Q: What does PET-OMat-S+D3(BJ) (machine-learned potential) give for H4MgZnO4 (C2/m)?
A: The lowest optical phonon at the zone centre (negative if imaginary) is 142.4 cm⁻¹.

Q: What does GGA-PBE give for tetragonal V3NbC4 (P4/mmm) (using the Ta3NbC4 cell parameters)?
A: The mean distance to the nearest neighbour is 2.139 Å and the mean distance from the V site to its 6 nearest neighbours is 2.230 Å.

Task: estimate the MACE-MPA-0 (machine-learned potential) result for TaMoIr3Co3 (Amm2).
Answer: energy of formation -0.29 eV per atom

Q: What does GFN1-xTB (tight binding) give for orthorhombic SnSi3CGe3 (Pmm2)?
A: The bulk modulus is 86 GPa.

Q: What does GFN1-xTB (tight binding) give for Al6As5Sb (P3m1) (-0.5% biaxial strain in the (0001) plane)?
A: The volume is 22.1 Å³ per atom.

Q: What does GGA-PBEsol give for monoclinic Sc2Ti2O7 (C2/m) (under biaxial strain of +1.5% in the (010) plane, other dimensions fixed) (remark: doubtful)?
A: The mean electron mass is 2.89 electron masses.

Task: estimate the PW91 result for monoclinic CdMnTe2 (Cm) (ε_[010] = -0.75%, uniaxial).
Answer: largest spin moment on one atom 4.085 μB

Task: estimate the WC result for GaAl3O6 (Cm).
Answer: mean electron mass 0.34 electron masses

Task: estimate the GGA-PBEsol result for rhombohedral ordered In1.5Ga0.5O3 (R3) (-0.75% (0001) biaxial strain).
Answer: strain normal to the (0001) plane 0.751 %

Q: What does rev-vdW-DF2 give for tetragonal CsGeClI2 (P4/mmm)?
A: The lowest optical phonon at the zone centre (negative if imaginary) is -146.3 cm⁻¹.

Q: What does GGA-PBE give for tetragonal ordered Hf0.25Zr0.25Ti0.5O2 (P-4m2)?
A: The volume is 10.8 Å³ per atom.

Q: What does PET-MAD-S 1.6 (machine-learned potential) give for monoclinic ordered In0.75Ga0.25N (C2/m) (+0.8% (001) biaxial strain)?
A: The volume is 11.9 Å³ per atom.